Computed values

Task: estimate the r²SCAN result for an O atom (bonded to 2 In and 1 Zn at 1.85 to 2.10 Å) in amorphous InGaZnO4 (cooled at 3 K/ps) (defect-free, quenched sample 5) (remark: such values missed their lab check; a learned potential made the glass).
Answer: ¹⁷O NMR quadrupolar coupling parameter C_Q 4.32 MHz and quadrupole asymmetry parameter η 0.31